Simulation summary

Task: estimate the r2SCAN result for interstitial Si near the interface of SiO2 on Si(001) (model 3) (4.2 Å into the amorphous SiO2 from interface 1, bonded to 4 O at charge +2, bonded to 3 O + 1 Si at charge 0) (remark: one site in one model; shallow levels aren't counted; the defect moves or rebonds away from this site).
Answer: Fermi-level-independent charge state within the band gap of Si 0.00 e

Task: estimate the HSE06 result for V_O near an interface of the Al-doped HfO2/SiO2/Si(001) stack (0.5 Å into the amorphous SiO2 from interface 2, the first interface of SiO2 with HfO2) (remark: one site in one model; shallow levels aren't counted).
Answer: Fermi-level-independent charge state within the band gap of Si 0.00 e

Q: What does HISS give for the N_Si–H complex near the Si(001)/Si4O5N2 interface (3.9 Å into the Si from interface 1) (remark: one site in one model; shallow levels aren't counted)?
A: The Fermi-level-independent charge state within the band gap of Si is 0.00 e.

Task: estimate the HISS result for interstitial O near the interfaces of Hf0.5Zr0.5O2 on an interfacial SiO2 layer on Si(001) (1.5 Å into the amorphous SiO2 from interface 3, the second interface of SiO2 with Hf0.5Zr0.5O2, bonded to 1 O + 1 Si at charge 0, bonded to 2 Si at charge -2) (remark: one site in one model; shallow levels aren't counted).
Answer: Fermi-level-independent charge state within the band gap of Si -2 e